First-principles data

With MACE-MPA-0 (machine-learned potential), we obtain for Rh2Co4CuAl7 (space group Amm2) (+1.8% shear strain between [100] and [010]) a strain energy of 1.523 meV per atom and a shear stress σ$_{s}$ of 2.187 GPa.
Calculations on Fe6CoPt (space group P4/mmm) (-3.6% uniaxial strain along [110]) with SevenNet-l3i5 (machine-learned potential) yield a strain energy of 4.644 meV per atom and a uniaxial tensile stress (negative in compression) of -3.580 GPa.
With SevenNet-l3i5 (machine-learned potential), we obtain for CaCdGeP2 (space group P63mc) (-1% uniaxial strain along [11-20]) a strain energy of 0.316 meV per atom and a uniaxial tensile stress (negative in compression) of -0.432 GPa.
With PET-MAD-S 1.6 (machine-learned potential), we obtain for a sheet of TaSnS3Se (+2% biaxial strain in its plane) a strain energy of 7.121 meV per atom and a mean in-plane 2D stress (positive = tensile) of 1.436 N/m.
Calculations on MgZnO$_{2}$ (space group R$\bar{3}$m) (-1.6% biaxial strain in the (0001) plane) with revPBE yield a strain energy of 5.509 meV per atom and a mean in-plane stress σ$_{∥}$ (positive = tensile) of -5.542 GPa.
Calculations on WMoS$_{2}$Se$_{2}$ (space group P$\bar{6}$m2) (-1.5% biaxial strain in the (0001) plane) with GFN1-xTB (tight binding) (remark: doubtful: it relaxed to a cell whose proportions differ from the given one's by over 8%) yield a strain energy of 5.137 meV per atom and a mean in-plane stress σ$_{∥}$ (positive = tensile) of -3.081 GPa.
Calculations on Al$_{2}$PAs (space group R3m) (-2.4% biaxial strain in the (0001) plane) with PET-OMat-S+D3(BJ) (machine-learned potential) yield a strain energy of 13.87 meV per atom and a mean in-plane stress σ$_{∥}$ (positive = tensile) of -4.451 GPa.
With PET-OMat-S+D3(BJ) (machine-learned potential), we obtain for BaNCSCl (space group P2$_{1}$/m) (-1.5% uniaxial strain along [010]) a strain energy of 0.549 meV per atom and a uniaxial tensile stress (negative in compression) of -0.486 GPa.
Calculations on NaLiAu2Ge2 (space group Imm2) (+0.8% biaxial strain in the (100) plane) with PET-OMat-S (machine-learned potential) yield a strain energy of 0.599 meV per atom and a mean in-plane stress σ$_{∥}$ (positive = tensile) of 0.569 GPa.
With r2SCAN+D3(BJ), we obtain for HfZr$_{2}$S$_{3}$Se$_{3}$ (space group P3m1) (-4.5% uniaxial strain along [11-20]) a strain energy of 21.29 meV per atom and a uniaxial tensile stress (negative in compression) of -6.479 GPa.
Calculations on Ti$_{4}$Ni$_{3}$P$_{8}$ (space group P$\bar{4}$m2) (-0.8% biaxial strain in the (001) plane) with PET-OMat-S (machine-learned potential) yield a strain energy of 1.244 meV per atom and a mean in-plane stress σ$_{∥}$ (positive = tensile) of -1.857 GPa.
With PBE+D4, we obtain for monoclinic InGaO$_{3}$ (space group C2/m) (-1.5% uniaxial strain along [010]) a strain energy of 1.932 meV per atom and a uniaxial tensile stress (negative in compression) of -3.277 GPa.